{"formula": "Be5ZnO6", "sg": "Cm", "case": "+2% biaxial strain in the (001) plane", "xc": "PBE", "energy difference ΔE with respect to the unstrained lattice [meV per atom]": 7.408, "average of the two in-plane principal stresses (tension taken as positive) [GPa]": 7.610}
{"formula": "Ga2Al2SiO8", "sg": "C2/m", "xc": "PBEsol", "remark": "without LO-TO splitting", "highest-frequency Γ mode without LO–TO splitting [cm^-1]": 900}
{"formula": "TaVS5", "sg": "Pm", "xc": "PBEsol", "mean atomic volume [Å³ per atom]": 20.0}
{"formula": "MoSSe", "sg": "P63mc", "case": "+2.25% biaxial strain in the (0001) plane", "xc": "LDA", "energy difference ΔE with respect to the unstrained lattice [meV per atom]": 14.10, "average of the two in-plane principal stresses (tension taken as positive) [GPa]": 5.536}
{"formula": "In4SbBi3", "sg": "Amm2", "case": "+1.6% uniaxial strain along [010]", "xc": "SevenNet-l3i5 (machine-learned potential)", "energy difference ΔE with respect to the unstrained lattice [meV per atom]": 0.361, "σ (uniaxial, tension positive) [GPa]": 0.232}
{"formula": "HgZnS2", "sg": "Cm", "xc": "SevenNet-l3i5 (machine-learned potential)", "Hill-averaged shear modulus GH [GPa]": 18.87, "VRH Young's modulus [GPa]": 50.93, "Poisson's ratio νH in the Hill approximation": 0.349, "isotropic aggregate VP [km s⁻¹]": 3.737, "polycrystalline transverse sound velocity [km s⁻¹]": 1.798, "Debye characteristic temperature from elastic data [K]": 210.2}
{"formula": "CdZnTe2", "sg": "P3m1", "case": "at 6 GPa", "xc": "PBEsol", "a-axis lattice constant [Å]": 4.253, "lattice parameter c [Å]": 7.124, "mass per unit volume [g/cm³]": 6.444, "average nearest-neighbor distance [Å]": 2.591, "average nearest-neighbor distance at the 4-coordinate Te site [Å]": 2.631}
{"formula": "AlBAs2", "sg": "R3m", "xc": "HSE06@PBE", "computed Eg (direct) [eV]": 1.323}
{"formula": "Rh3Te8", "sg": "R-3", "case": "-1.5% uniaxial strain along [1-100]", "xc": "PBE", "computed VBM–CBM gap [eV]": 0.00}
{"formula": "Pb6SeTe5", "sg": "C2/m", "case": "+2.4% biaxial strain in the (100) plane", "xc": "GFN1-xTB (tight binding)", "mean atomic volume [Å³ per atom]": 29.7}
{"formula": "Co2Al6B4O17", "sg": "Cm", "xc": "r²SCAN", "maximum spin magnetic moment on a single atom [Bohr magnetons]": 2.660}
{"formula": "Zr5AgSn3", "sg": "P63/mcm", "xc": "PBEsol", "mean atomic volume [Å³ per atom]": 21.1}